crystal & system & functional & remark & result \\
\hline
α-cristobalite SiO2(101) with 4.9 single silanols per nm² & band of the bend of OH bonded to Si (mixed with the Si-O stretch of OH bonded to Si; motion of the slab's own bonds; 2 modes per cell) at the reacting site before the step O-H* + HfCp2Me2 → O-Hf(C5H5)2Me* + CH4, 1.6 nm² cell & rev-vdW-DF2 & not checked against measurements & out-of-plane IR intensity per cell 27 km/mol \\
amorphous InGaZnO₄ surface model (OH coverage = 6.9 nm⁻²) & band of the torsion of CH3 bonded to C (2 modes per cell) at the reacting site before the step O-SiH2(NHtBu)* + H2O → O-SiH2(OH)* + tBuNH2 (earlier: SiH2(NHtBu)2 binds at O-H and loses NHtBu as tBuNH2), 1.2 nm² per periodic cell & DFT-PBEsol & not checked against measurements; one small patch, and a learned potential made the glass; rough, from few k-points & infrared intensity per cell, sum of the two in-plane polarizations 14 km/mol \\
clean (2 × 1) Si(001) surface & band of the rock of CH3 bonded to Ge (mixed with the scissor of GeH2 bonded to C and Si; the higher in wavenumber of 2 such; one mode per cell) at the reacting site after the step GeH3CH3(g) → GeH2CH3* + H* (at the two atoms of one dimer (bare Si and bare Si)), 2.4 nm² per periodic cell & r2SCAN+rVV10 & not checked against measurements; the product may have lower forms & out-of-plane IR intensity per cell 1.9 km/mol \\
β-Si₃N₄(0001) covered with NH₂ (6.0 nm⁻²) and NH (6.0 nm⁻²) & band of the Si-N stretch of NH2 bonded to Si (mixed with the bend of NH bonded to two Si; motion of the slab's own bonds; 2 modes per cell) at the reacting site after the step N-HfCl3* + NH3 → N-HfCl2(NH2)* + HCl (earlier: HfCl4 binds at N-H and loses Cl as HCl), 1.5 nm² per periodic cell & rev-vdW-DF2 & not checked against measurements; the product may have lower forms & out-of-plane IR intensity per cell 35 km/mol \\